Computed values

Q: What does r²SCAN+rVV10 give for the α-PbO2 form of TiO2 co-doped on the Ti sublattice with 2 Ga and 1 Mo per 16 formula units (lowest in energy of the arrangements tried, cell shape and volume relaxed, space group P1) (remark: not checked against measurements; the α-PbO2-type cell's phonons weren't tested)?
A: The average length of the bonds to molybdenum is 1.882 Å, the Mo effective coordination number is 5.4, the average length of the bonds to titanium is 1.937 Å, the Ti effective coordination number is 5.5, the average length of the bonds to gallium is 1.971 Å and the Ga effective coordination number is 5.8.